| Compound | Space group | Case | Method | Remark | Result |
|---|---|---|---|---|---|
| ZrCl | - | neutral zirconium vacancy defect (Vac_Zr) in a sheet, Zr-rich limit, 36-atom supercell | r²SCAN | - | energy of formation 2.77 eV |
| GaInScN3 | P3m1, no. 156 | neutral gallium vacancy defect (Vac_Ga) (site 2 of 2), 36 atoms per supercell | r2SCAN+D3(BJ) | - | computed energy gap between occupied and unoccupied states 0.000 eV |
| TaAs2 | I4/mmm | (001) surface, 8.5 Å film | PBEsol | - | workfunction 4.88 eV |
| SnCu2SSe2 | Cmc21, no. 36 | (110) slab, thickness t = 11.8 Å | r²SCAN | - | computed band-gap energy 0.39 eV |
| 2H-VSe2 | - | neutral hydrogen at an interstitial site (H_i), 24 atoms per supercell | rVV10 | doubtful: the moment doesn't fit the electron count, so bands are partly filled on this k-mesh | D(E) averaged from about 0.4 eV below to about 0.4 eV above E_F 0.417 states/eV per atom; DOS spin polarization near E_F -26.08 %; net spin magnetic moment per cell 6.269 Bohr magnetons; largest on-site spin moment 0.916 Bohr magnetons |
| Zn2AuZr | Fm-3m, no. 225 | (110) slab, thickness t = 4.5 Å | HSE06 | - | workfunction 3.92 eV |
| Ga3AlSe3S | P63mc | - | r2SCAN+D3(BJ) | - | computed largest energy gap near the Fermi level 1.559 eV; computed energy gap between occupied and unoccupied states 1.559 eV |
| AlGa3N2P2 | Amm2, no. 38 | zinc substituting for gallium (Zn_Ga) (site 1 of 2), 1-in-18 replacement | r²SCAN | - | lattice parameter a 3.454 angstrom; lattice constant b 7.073 angstrom; c-axis lattice parameter 9.989 angstrom; average bond length at the dopant site (4 nearest neighbors) 2.215 angstrom; volume change per atom -0.181 % |
| AgH4WNS4 | I-4, no. 82 | phosphorus substituting for nitrogen (P_N), 1-in-4 replacement | HSE06+D3(BJ) | doubtful: it includes the strain energy of another functional's geometry | substitution energy 2.26 eV |
| PbSe2 | Pa-3 | (110) surface, 5.1 Å film | HSE12 | doubtful: it includes the strain energy of another functional's geometry | E_surf 0.19 J m-2 |
| VNbTa2O10 | P-4m2, no. 115 | - | PBEsol | - | volume per atom 13.6 Å3/atom |
| AuInTe2 | Pccm | sheet, 2 layers | HISS | - | EA 4.09 eV |
| NbBiO4 | Cmc21, no. 36 | (110) slab, thickness t = 7.6 Å | SevenNet-0 (machine-learned potential) | doubtful | E_surf 0.38 J m-2 |
| TiSrO3 | R-3, no. 148 | (10-11) slab, thickness t = 4.4 Å | HSE06 | - | avg. NN distance r_NN 1.927 angstrom; slab thickness between the outermost nuclei 4.082 angstrom; shortest interatomic distance 1.733 angstrom |
| Ta5Te2 | I4/mmm, no. 139 | - | r2SCAN+D3(BJ) | - | volume per atom 20.9 Å3/atom |
| Ir2O2F3 | C2/c, no. 15 | (001) slab, thickness t = 13.6 Å | PBEsol | - | E_surf 1.44 J m-2 |